{"formula": "Y2RhSi3", "sg": "P63/mmc", "xc": "r2SCAN meta-GGA", "volume per atom [Å³/atom]": 19.0}